formula  symmetry  system  functional  result
orthorhombic In2Cd2Zn3S8  F222  (001)-plane biaxial strain: -3.6%  PBEsol  average volume per atom 21.8 Å³/atom
delafossite CuInO2  R-3m  -  PBEsol  largest normal-mode wavenumber at the simulation cell's Brillouin-zone center 658.7 cm-1